Computed values

| Crystal | Symmetry | Case | Method | Volume [Å³/atom] |
|---|---|---|---|---|
| ordered Cd0.25Zn0.75O | R3m, No. 160 | -2.4% biaxial strain in the (11-20) plane | Hartree-Fock | 13 |